Nb-Rh compound NbRh in P21/m, no. 11, (010) surface, film thickness 11.4 Å
functional: LDA
E_vac − E_F: 4.8 eV

AlNbC2 (aluminum niobium carbide) in R-3m, no. 166, (11-20) surface, film thickness 9.3 Å
functional: r²SCAN
E_vac − E_F: 4.3 eV

ZrTi2V2N5 (zirconium titanium vanadium nitride) in I4/mmm, no. 139, (110) surface, film thickness 8.5 Å
functional: optB88-vdW
E_vac − E_F: 3.2 eV

NiCaPN in P4/nmm, no. 129, (100) surface, film thickness 10.9 Å
functional: HSE
E_vac − E_F: 3.2 eV

Hf4CN3 in P-3m1, no. 164, (11-20) surface, film thickness 7.9 Å
functional: HSE
E_vac − E_F: 3.9 eV

tricopper silicide (Cu3Si), (0001) film, ~8 Å thick, outermost Cu replaced by Ag
functional: BLYP
E_vac − E_F: 4.2 eV

Ba-Pd-Ag-Zn compound BaPdAgZn, (11-20) film, ~9 Å thick, outermost Ag replaced by Mg
functional: HSE
E_vac − E_F: 3.0 eV

Sr2Ca2In2N (strontium calcium indium nitride) in I41/amd, no. 141, (110) surface, film thickness 3.6 Å
functional: r²SCAN
E_vac − E_F: 2.3 eV

Y3RuAu2 in P4/mmm, (110) surface, 9.8 Å film
functional: vdW-DF2
E_vac − E_F: 3.8 eV

CrB2 in R-3m, (11-20) surface, 8.7 Å film
functional: TM
remark: doubtful
E_vac − E_F: 5.0 eV
experimental value: CrB2 (P6/mmm): work function 3.36 eV (thermionic constant term, thermionic emission)

Ti-Cr compound Ti7Cr6 in R-3m, no. 166, (10-11) surface, film thickness 4.1 Å
functional: r²SCAN
E_vac − E_F: 3.5 eV

Ca-Mg-Cu compound CaMgCu in P4/nmm, no. 129, (100) surface, film thickness 8.5 Å
functional: HSE
E_vac − E_F: 3.2 eV